cubic Y₂O₃ [Ia3̄], point defect Feᵢ, minimum-energy geometry along the jump path by hybrid DFT (HSE06) (remark: a rival form or path lies close; not checked against measurements) -> relaxation volume in charge state 0 7.3 Å³
Pt [Fm-3m], He trapped at a vacancy, He next to 12 Pt by DFT (r2SCAN) (remark: run without spin, though r2SCAN would give the crystal moments; rough, from a coarse k-mesh) -> relaxation volume -4.2 Å³